PET-OMAD-S (machine-learned potential) gives SnSi₅ in P3m1, no. 156 ((0001) in-plane biaxial strain of -1.2%) an E(ε) − E(0) of 3.063 meV/atom and an average in-plane normal stress (+ tensile, − compressive) of -1.895 GPa.

PBEsol gives γ-AlTi (under 1.5 GPa pressure) a mean atomic volume of 16 Å^3/atom.

PBEsol gives ordered In₀.₅Ga₀.₅Sb in P3m1, no. 156 (remark: doubtful) a C13 of 23.57 GPa and a C33 of 98.24 GPa.

PET-MAD-S 1.6+D3(BJ) (machine-learned potential) predicts that β-Ge₃N₄ in P6₃/m, no. 176 (+1.5% uniaxial deformation along [11̄00]) has an E(ε) − E(0) of 1.694 meV/atom and a uniaxial normal stress (compression negative) of 3.205 GPa.